1. rhombohedral FeScF6 [R-3, rhombohedral]: r²SCAN+U and HSE06 static dielectric constant 8.0
2. orthorhombic SiS2: r²SCAN and r²SCAN+rVV10 static dielectric constant 5.1
3. orthorhombic Zn2Ni11O13 [Immm, orthorhombic]: r²SCAN+U and HSE06 static dielectric constant 12.9
4. rhombohedral NaBa3TaO6 [R-3c, rhombohedral]: r2SCAN static dielectric constant 19.9